Simulation summary

When monoclinic Ti6CP5 (P2/m) is calculated with DFT-PBE (remark: doubtful: the average over energy may be far from the value at the Fermi level itself, and can even change the other way), the DOS within ~0.4 eV of EF is 0.557 states/eV per atom. When monoclinic Ru4GeSi3 (P21) is calculated with DFT-r2SCAN (remark: doubtful: the gap is so narrow that the bands may be inverted), the CBM effective mass is 1.39 m₀. We ran DFT-PBEsol on orthorhombic KScSTe (Pmm2) and found that its calculated electronic band gap is 1.1 eV. We ran rev-vdW-DF2 on trigonal ScGe2SbTe5 (P3m1) (+1.2% uniaxial strain along [11-20]) and found that its V/N is 29 Å³ per atom. When cubic LiAg2Al (Pm-3m) is calculated with TPSS (remark: doubtful: it includes the strain energy of another functional's geometry), the relative energy E_rel (reference: Fm-3m ordering) is 56.55 meV/atom. We ran PET-MAD-S 1.6 (machine-learned potential) on A15 Nb3Ir and found that its wavenumber of the lowest-lying optical phonon at the Brillouin zone centre (negative if imaginary) is 89.41 1/cm. We ran PET-OMAD-S+D3(BJ) (machine-learned potential) on rhombohedral InGaSe2 (R3m) (+1.5% uniaxial strain along [1-100]) and found that its wavenumber of the lowest-lying optical phonon at the Brillouin zone centre (negative if imaginary) is 41.66 1/cm. We ran PET-MAD-S 1.6 (machine-learned potential) on monoclinic Sr2Ta2Ir4Ga (C2/m) and found that its wavenumber of the lowest-lying optical phonon at the Brillouin zone centre (negative if imaginary) is 72.35 1/cm. When orthorhombic Ru11Rh (Amm2) (-1.2% biaxial strain in the (010) plane) is calculated with r2SCAN+D3(BJ), the V/N is 13 Å³ per atom. We ran DFT-PBE on trigonal Hf2NbC2N (P3m1) and found that its formation enthalpy is -1.1 eV per atom. When TaOsInZn (P4mm) (at 8 GPa) is calculated with DFT-PBE, the DOS within ~0.2 eV of EF is 0.638 states/eV per atom and the mean carrier speed at the Fermi energy is 4.403 10⁵ m/s. When monoclinic CoGe (+2.4% biaxial strain in the (001) plane) is calculated with PET-OMAD-S (machine-learned potential), the strain-induced change in total energy is 13.68 meV/atom and the average in-plane stress (σxx + σyy)/2 (tensile > 0) is 6.808 GPa. When cubic Cs3ScCl6 (Fm-3m) is calculated with DFT-PBEsol, the calculated electronic band gap is 4.2 eV. When monoclinic Hf5Nb3 (Pm) (at 20 GPa) is calculated with DFT (LDA), the maximum distance from Hf to its first-shell neighbors is 3.037 Å and the volumetric strain is -11.37 %. We ran MS2 on tetragonal GaAl2 (I4/mmm) and found that its V/N is 17 Å³ per atom. We ran GLLB-SC on orthorhombic CaCO3 (Pnma) (on the lattice of PbCO3) and found that its CBM effective mass is 1.39 m₀.